Task: estimate the PBE0-D3(BJ)//ωB97X-D3(BJ) result for the entrance-channel complex of the gas-phase Al(CH3)3 + SiH(NH2)3 → AlH(CH3)2 + Si(CH3)(NH2)3 reaction (singlet; second reactant: a molecular model of a hydride on nitride; surface modeled: silicon nitride) (remark: not checked against measurements).
Answer: ΔH(298 K) relative to separated reactants -98.2 kJ mol⁻¹